| compound | space group | case | method | result |
|---|---|---|---|---|
| ZrHf$_2$NbN$_4$ | Cmmm | ε_[010] = +1.2%, uniaxial | PBEsol | longest Hf bond length in the first coordination shell 2.268 Å; mean transverse strain ε$_{trans}$ -0.179 % |
| TaSi3C4 | P3m1 | - | PBE | N(E) within ~0.2 eV of E$_F$ 0.340 states/eV per atom |